At the r²SCAN level, an O atom (bonded to 2 In, 1 Ga and 1 Zn; 3.09 Å from the defect) at an O vacancy (charge 0; the missing O was bonded to 1 In and 3 Zn; nearest metals Zn at 1.6 Å, In at 1.6 Å, Zn at 2.3 Å, Zn at 3.0 Å and Zn at 3.1 Å) in InGaZnO4 (amorphous, low density, 4.75 g/cm³) (remark: not checked against measurements; a learned potential made the glass; includes a lasting rearrangement of the glass; with the core hole its sign may differ) shows an initial-state O 1s core-level shift (CLS) from the mean O binding energy in the defect-free film of 0.10 eV and a ΔEB(O 1s, initial state) with respect to the same site in the defect-free cell of -0.03 eV.
At the r2SCAN+rVV10//rev-vdW-DF2 level, NH3 adsorbed on the Ir(111) surface precovered with 13.6 × 10^14 F atoms/cm² (slab cell with a surface area of 1.03 nm²) (remark: the same calculation in rev-vdW-DF2 missed its lab check on clean surfaces) shows a ΔE_ads (negative for stable adsorption) of -3.42 eV and an E_ads − E_ads(clean surface), positive if weaker of -1.94 eV.